Task: estimate the r2SCAN+rVV10//rev-vdW-DF2 result for surface-bound CO on the (321) facet of molybdenum (simulation cell of 1.11 nm² in the surface plane) (remark: the surface itself rearranges; at best metastable in rev-vdW-DF2).
Answer: average adsorption energy per adsorbate at a coverage of 17.1 nm⁻² (negative if bound) -1.58 eV

Q: What does ωB97M-V//r2SCAN+rVV10 give for the reaction O-H* + Si(OH)(OtBu)3 → O-Si(OH)(OtBu)2* + tBuOH (Si(OH)(OtBu)3 = tris(tert-butoxy)(hydroxy)silane) on OH-terminated amorphous SiO2 (4.1 OH nm⁻²) (lateral cell area: 1.45 nm²) (remark: r2SCAN+rVV10 missed its lab check on barriers; one patch of a glass that a learned potential made; the slab has a lower form)?
A: The activation barrier relative to the adsorbed state is 1.41 eV and the transition-state energy relative to the separated reactants is -0.16 eV.

Q: What does a mean-field microkinetic model on rev-vdW-DF2 (worse than guessing on published processes) give for thermal ALD of MoSi2 on Si-terminated tetragonal MoSi2(112) from MoOCl4, then SiHCl3, then H2 (doses: 10 Pa for 2 s then 100 Pa for 10 s then 100 Pa for 10 s, with 5 s purges) (remark: this model missed its lab check; some by-products' volatility is assumed; saturation is unsure, as dense layers rebuild the surface; no growth of MoSi2, with solid SiO2 favoured; that may be false, as this functional puts deposition too far uphill; not yet steady)?
A: The net Mo loading per cycle at T = 100 °C is 0.00 atoms/nm², the net Si loading per cycle at T = 100 °C is -0.014 atoms/nm², the net Mo loading per cycle at T = 300 °C is 0.00 atoms/nm² and the net Si loading per cycle at T = 300 °C is 0.00 atoms/nm².

Q: What does DD-PBE0 on HSE06 geometries give for a B–Mn defect pair (B_Si–Mn_i) in elemental silicon-I (charge 0, spin 2, about Cs symmetry, nucleus: Si with 4 Si at 2.36 to 2.41 Å and 1 Mn at 2.76 Å, 2.76 Å from the atom with the most spin)?
A: The Voronoi atomic spin population ρ is 0.038 electrons.

Task: estimate the optB88-vdW//r2SCAN+rVV10 result for the reaction HfCl4 → HfCl3* + Cl* at a full inhibitor layer of pyridine (bound by pyridine → pyridine*; 2.5 per nm²), less one molecule per cell, on pristine Ru(0001) (lateral cell area: 1.57 nm²) (remark: not checked against measurements; the inhibitors move aside, over an unknown barrier).
Answer: reaction energy to the adsorbed products, relative to the separated reactants -2.71 eV

Task: estimate the HSE06//r2SCAN+rVV10 result for the removal of one surface atom as InCl(g) on Cl-covered InP(110) at a coverage of 1.4 Cl atoms/nm², starting from the clean surface (lateral cell area of 1.47 nm²) (remark: not checked against measurements; an upper bound).
Answer: energy required for removal at the least strongly held site found, any ligands being taken from the surface 2.42 eV

Task: estimate the HSE06 on r2SCAN geometries result for F-43m SiGe containing 3.7×10²⁰ cm⁻³ of Sb_Si defects (1.56% of Si sites) (chemically ordered alloy, periodic neutral impurities, r2SCAN lattice of the undoped host, spin-orbit coupling neglected) (remark: this method missed its lab check).
Answer: calculated bandgap shift upon doping, measured between the host-like band edges -0.023 eV

Q: What does PBEsol (partly with r2SCAN force constants) + T-matrix and Boltzmann transport give for a Ce dopant on a Mg site (Ce_Mg) in periclase (magnesium monoxide) ([defect] = 1×10²⁰ cm⁻³, q = +2, ignoring scattering from mobile carriers) (remark: the same calculation in r2SCAN missed its lab check on dopants that give free carriers; the defect's scattering is probably a little low)?
A: The phonon thermal conductivity at 300 K with defect-induced force-constant changes but no mass difference is 41.0 W m-1 K-1.

Q: What does PBE0-D3(BJ)//ωB97X-D3(BJ) give for the gas-phase dissociation IrCp(CO)(PF3) → IrCp(CO) + PF3 (remark: not checked against measurements; a ground state's spin is unsure)?
A: The bond dissociation energy D_0 is 3.04 eV.

Task: estimate the DD-r2SCAN result for a Li–H defect pair (Li_Ga–H_i) in beta-gallium sesquioxide [C2/m] (ground-state configuration in each charge state) (remark: not checked against measurements).
Answer: defect relaxation volume in charge state +1 at EF = E_VBM 4.2 Å3 and relaxation volume ΔV_rel of the +1 charge state, Fermi energy at the conduction band edge 11.4 Å3

Q: What does PBE0-D3(BJ)//ωB97X-D3(BJ) give for electron-impact ion-pair formation from gas-phase Pt(OH)2 yielding Pt(OH)⁺ and OH⁻ (remark: not checked against measurements; a ground state's spin is unsure)?
A: The 0 K thermochemical limit for the reaction is 11.08 eV.

Task: estimate the r2SCAN with semicore states result for an O atom (bonded to 2 In and 2 Zn at 1.94 to 2.18 Å) in amorphous mixed oxide of indium, gallium and zinc in the atomic proportions 3:1:2 (pristine, quenched model 1) (remark: such values missed their lab check; a learned potential made the glass).
Answer: ¹⁷O C_Q 2.12 MHz

Task: estimate the DFT-r2SCAN result for a Ga atom (bonded to 4 O; to 5 O without the defect; 3.55 Å from the defect) at an O vacancy holding one H (charge -1; as H on metal; the missing O was bonded to 2 Ga and 1 Zn; nearest metals Zn at 1.6 Å, Ga at 1.8 Å, Ga at 1.9 Å, Zn at 3.2 Å and In at 3.3 Å) in glassy InGaZnO4 (remark: such values missed their lab check; a learned potential made the glass; it may ionize in a larger cell; metals trap two of the electrons, and in HSE06 such forms are almost never as stable as charge +1).
Answer: NQCC C_Q for Ga-71 24.4 MHz and electric field gradient asymmetry parameter 0.29

Task: estimate the transition-state theory on optB88-vdW//r2SCAN+rVV10 result for the reaction MoO2Cl2 → MoO2Cl* + Cl* at a full inhibitor layer of butanal (bound by butanal → C4H7O* + ½ H2; 5.6 per nm²) on clean TiN (100) facet (1.78 nm² supercell, gas pressure 10 Pa) (remark: not checked against measurements; from a constrained structure, not a true saddle; its electronic state is in doubt; the product can fall back, so it assumes a further step that takes 1 s; the top may be a constrained point on the way into the layer; with estimated vibrations).
Answer: log10 of the site-normalized net reaction rate in s⁻¹ at 250 °C, with competing channels neglected -6.0, log10 of the site-normalized net reaction rate in s⁻¹ at 400 °C, with competing channels neglected -7.9 and log10 of the site-normalized net reaction rate in s⁻¹ at 550 °C, with competing channels neglected -9.0

Task: estimate the HSE06-D3(BJ)//r2SCAN+rVV10 result for the reaction O-H* + Ru(dmbd)(CO)3 → O-Ru(CO)3(dmbd·H)* (Ru(dmbd)(CO)3 = tricarbonyl(2,3-dimethylbutadiene)ruthenium) on OH-terminated amorphous TiO2 (4.1 OH nm⁻²) (lateral cell area: 1.46 nm²) (remark: r2SCAN+rVV10 missed its lab check on barriers; a lower path may exist; one patch of a glass that a learned potential made).
Answer: activation barrier relative to the adsorbed state 0.85 eV and transition-state energy relative to the separated reactants -0.35 eV

Q: What does HISS give for oxygen-vacancy–hydrogen complex near the interface of an amorphous Al2O3 film on amorphous InGaZnO4 (1.2 Å into the a-Al2O3 from interface 1) (remark: one site in one model; includes a wider rearrangement of the stack; a lower structure may be missing; the passivant doesn't stay bonded at the defect; not checked against measurements)?
A: The passivation energy with respect to molecular H2 for EF at midgap of amorphous InGaZnO4 (exothermic < 0) is -2.44 eV.

Q: What does r2SCAN-D4//ωB97X-D3(BJ) give for the gas-phase dissociative electron attachment e⁻ + MeSH → CH2SH + H⁻ (parent molecule: methanethiol) (remark: not checked against measurements)?
A: The 0 K thermochemical limit for the reaction is 3.12 eV.

Task: estimate the r2SCAN+rVV10 result for Ti_4 on monolayer h-BN (lowest-energy isomer identified, without surface reaction) (remark: this method missed its lab check).
Answer: Eb = [n E_adatom/slab − E_cluster/slab − (n − 1) E_slab]/n 1.56 eV, E_detach (one atom to an isolated adatom) 2.18 eV, E_f/atom, referenced to the bulk metal 2.49 eV, per-atom atomization energy of the supported cluster, to free atoms and the bare surface 2.39 eV and ΔE of fission into supported clusters of size 2 and 2 3.83 eV

Q: What does r2SCAN-D4//ωB97X-D3(BJ) give for the gas-phase dissociative ionization e⁻ + Ru(CO)4(NMe3) → Ru(CO)4⁺ + NMe3 + 2 e⁻ (remark: not checked against measurements)?
A: The 0 K thermochemical limit for the reaction is 8.82 eV.

Q: What does B3LYP-D4/C-PCM with no outer waters give for MnCl4²⁻ (aq) (tetrahedral, sextet)?
A: The highest ν_harm is 261 cm⁻¹.

Q: What does DFT-HSE06 give for interstitial F in zinc-blende SiGe [F-43m] (an ordered alloy, charge 0, spin 1/2, about Cs symmetry, nucleus: Si with 4 Ge at 2.36 to 2.40 Å, 2.36 Å from the atom with the most spin, mean of 3 alike) (remark: this charge is never the stable one; the isotropic part lacks core polarization)?
A: The ²⁹Si Fermi contact term is -79.5 MHz and the anisotropic HF interaction constant b for ²⁹Si (defined by A∥ = a + 2b) is -2.90 MHz.

Task: estimate the r2SCAN ΔSCF on r2SCAN+rVV10 geometries result for a surface Ru atom (bonded to H, 6 Al and 4 Ru; level with the adsorbate-free surface's top heavy atom; one of 2 alike) beside reacted HF (split into F (on Al and Ru) and H (on Ru)) on clean (110)-oriented RuAl surface (θ = 1.00 nm⁻²) (remark: its lab check passed, but had no case like this; its calibration, in a metal, may not carry over; other products may be lower).
Answer: Fermi-referenced Ru 3d5/2 XPS binding energy calibrated to a single measured peak 278.62 eV

Task: estimate the LAK on r2SCAN geometries result for an O atom (of a hydroxyl; neighbours In at 2.15 Å (which has 6 O), In at 2.18 Å (6 O), In at 2.54 Å (6 O); H at 0.993 Å; 0.99 Å from the defect) at interstitial H (charge +1; as a hydroxyl; nearest metals In at 2.6 Å, Zn at 2.6 Å, In at 2.7 Å, In at 2.9 Å and In at 3.0 Å) in amorphous In-Zn oxide (In:Zn = 1:1) (remark: such values missed their lab check; a learned potential made the glass; includes a lasting rearrangement of the glass).
Answer: ¹⁷O C_Q -4.93 MHz and electric field gradient asymmetry parameter 0.58

Q: What does DD-r2SCAN give for a vacancy of Mo in 2H-MoS2 [P63/mmc] (net spin 0 μB at charge 0 and 1 μB at charge -1) (remark: the spin is unsure; may be a broken-symmetry spin state)?
A: The (-1/0) CTL above the VBM is 0.17 eV and the (-1/0) CTL below the CBM is 1.19 eV.